Computed values

When GaZn6Ag in R-3, rhombohedral is calculated with DFT-r2SCAN, the CIELAB lightness L* is 92, the a* (CIELAB colour) is -1, the CIE 1976 b* coordinate is -1 and the chroma C* is 1.

When Al2CoSc in Pnma, orthorhombic is calculated with DFT-r2SCAN, the mean atomic volume is 15.6 Å3/atom.

We ran r2SCAN+U on RhCoLa2O6 in C2/m, monoclinic and found that its calculated energy band gap is 0.00 eV.

When Ba2Si3O8 in P21 is calculated with DFT-r2SCAN, the stiffness coefficient c46 is -0.5 GPa.

We ran r2SCAN+U on NpIn3Cl7 in Cm, monoclinic and found that its mean atomic volume is 31.3 Å3/atom.

When TiMgYS4 in Imma, orthorhombic is calculated with DFT-r2SCAN, the average Bader charge of Y is 2.03 e, the average Bader charge of Mg is 1.68 e, the average Bader charge of Ti is 1.75 e and the average Bader charge of S is -1.37 e.

When Hg5I2 in C2/m, monoclinic is calculated with r2SCAN+rVV10, the calculated direct band gap is 0.95 eV and the calculated band gap with SOC is 0.52 eV.

We ran DFT-r2SCAN on NiCoSc3 in Pmmn, orthorhombic and found that its 3d-projected local density of states at the Fermi level per eV per scandium atom is 0.28, its 3d-projected local density of states at the Fermi level per eV per cobalt atom is 0.17 and its 3d-projected local density of states at the Fermi level per eV per nickel atom is 0.15.